| formula | case | theory | remark | core-level C 1s binding-energy shift (relative to C bonded to 3 H and Al in gaseous AlMe2Cl) [eV] |
|---|---|---|---|---|
| Si0.5Ge0.5(100)-(2×1), with one Cl on each dimer atom | C atom (in CH3AlCl; bonded to 3 H and Al) of reacted AlMe2Cl (split into CH3AlCl2 (with Cl from the slab, on Cl) and CH3 (on Si)), coverage 0.82 per nm² | PBEsol ΔSCF on r²SCAN+rVV10 geometries | not checked against measurements; one random arrangement of the alloy; other products may be lower | -1.29 |